DFT results

rhombohedral AgHf$_4$N$_3$ (R-3m), (01-18) facet by DFT-r2SCAN → E$_{surf}$ 1.66 J/m2
monoclinic Ba$_7$Cu$_{24}$MgO$_{32}$ (Cm) by r2SCAN+U → cell volume per atom 14.5 Å³ per atom
monoclinic GeSe$_3$Si (C2/m), (001) facet by HSE06, as a correction to r2SCAN+rVV10 → IP (HSE06, most stable facet) 5.39 eV, HSE06 electron affinity 3.93 eV
tetragonal Hf$_4$N$_5$Nb (I4/m), (001) facet by DFT-r2SCAN → workfunction 2.29 eV
monoclinic O$_5$TeZn$_2$ (C2/c) by r2SCAN+rVV10, averaged at 300 K → average effective mass of holes 3.33 m_e
rhombohedral B$_2$HoO$_6$Sc (R-3) by DFT-HSE06 → heat of formation -3.21 eV/atom
rhombohedral O$_{12}$TeY$_6$ (R-3), (0001) facet by r2SCAN+rVV10 → valence band maximum below the vacuum level 6.29 eV
tetragonal Ni$_4$Sn$_2$Sr (I4/mcm), (100) facet, spin-restricted by DFT-r2SCAN → workfunction 2.75 eV
rhombohedral I$_6$K$_4$Sr (R-3c) by r2SCAN+rVV10 → cell volume per atom 43.0 Å³ per atom
monoclinic Ga$_7$La$_{24}$O$_{48}$Sb (Cm) by r2SCANh → heat of formation -3.33 eV/atom
rhombohedral Ba$_3$Mo$_2$O$_9$ (R-3m) by DFT-HSE06 → computed direct band gap 3.47 eV, computed band gap with SOC 3.45 eV, volumetric mass density 6.30 g/cm3, E$_{compound}$ − E$_{competing}$ phases 46 meV atom⁻¹
tetragonal Co$_5$FeGa$_2$ (I4/mmm), (100) facet by DFT-r2SCAN → O adsorption energy (r2SCAN) -0.373 eV
orthorhombic O$_5$Y$_2$Zr (Pnma) by the study of doping limits (r2SCAN, against HSE06's band edges) → depth of the n-type pinning level below the bottom of the conduction band -0.04 eV, p-type doping limit relative to the valence band maximum 1.05 eV
tetragonal Ba$_6$Hf$_5$S$_{16}$ (I4/mmm) by r2SCAN+rVV10 → K$_0$ 76 GPa
Cu72AuSi23 (P-6m2) by DFT-r2SCAN → heat of formation -0.05 eV/atom
orthorhombic AsBiS$_3$ (P2$_1$2$_1$2$_1$) by r2SCAN+rVV10 → magnetic moment per atom 0.00 μ_B/atom
Ga7AlAs8 (F-43m) by DFT-HSE06 → computed band gap with SOC 1.43 eV
Zr7Ta8MoC16 (P-1) by DFT-r2SCAN → K$_0$ 286 GPa
tetragonal AlCuNi$_6$ (P4/mmm), (112) facet by RPBE → E$_{ads}$(H) from RPBE -0.59 eV, E$_{ads}$(S) from RPBE -1.66 eV, RPBE adsorption energy of H relative to that of S 1.08 eV
cubic Al$_2$CTa$_3$ (P4$_1$32), B in an interstitial position by DFT-r2SCAN → B-induced change in net cell magnetic moment (one atom added) 0.00 μB
monoclinic AsS$_3$Sc$_6$ (C2/m) by DFT-r2SCAN → heat of formation -1.56 eV/atom
tetragonal Ge$_2$MnOS$_6$Sr$_2$ (P-42$_1$m) by DFT-r2SCAN → volumetric mass density 3.43 g/cm3, E$_{compound}$ − E$_{competing}$ phases -34 meV atom⁻¹, cohesive energy E$_c$ 4.40 eV/atom; vs measured: density 3.45 g/cm³ (tetragonal, calculated from lattice parameters, X-ray)
orthorhombic N$_2$SiZr$_4$ (Cmcm), O in an interstitial position by DFT-PBEsol → E$_b$ of one added O atom 3.52 eV, change in cell volume induced by one extra oxygen atom 7.3 Å³, O-induced change in net cell magnetic moment (one atom added) 0.00 μB
monoclinic CaGeSe$_2$ (Pm) by DFT-r2SCAN → computed band gap 1.00 eV
Ni2Ge3O8 (C2/m) by DFT-r2SCAN → K$_0$ 169 GPa
rhombohedral Ta$_5$W$_2$ (R-3m), (11-20) facet by DFT-r2SCAN → workfunction 4.87 eV
monticellite (CaMgO$_4$Si) (Pnma) by a search for surface states (r2SCAN) → computed extension of filled surface states into the gap from the valence band edge 0.22 eV
cubic AlMg$_3$Rh$_2$ (Fd-3m) by DFT-r2SCAN → G-modulus 55 GPa, modulus of elasticity 140 GPa
trigonal Fe$_2$Si (P-3m1), (10-10) facet by DFT-r2SCAN → workfunction 4.54 eV
TlZn3GaO6 (R3m) by DD-r2SCANH with spin-orbit coupling → computed band gap 2.64 eV
cubic KO$_3$Pa (Pm-3m), (310) facet by DFT-r2SCAN → E$_{surf}$ 1.12 J/m2
trigonal ordered Mg$_{1.75}$Hg$_{0.25}$In$_2$Se$_4$S (P3m1) by HSE06+D3 → heat of formation -0.94 eV/atom